Simulation summary

ordered Cs0.5Rb0.5Br2.5Cl0.5 (P21, monoclinic) by r2SCAN+rVV10 -> ρ_calc 3.72 g/cm³, decomposition energy (negative if stable) 25 meV atom⁻¹, cohesive energy Ec 2.41 eV atom⁻¹